With HSEsol, we obtain for orthorhombic C2N2 (space group Pbca) (under biaxial strain of +1% in the (001) plane) a calculated E_g of 6.2 eV. With PBEsol, we obtain for AlGa3Te6 (space group R-3) a calculated E_g of 0.0 eV.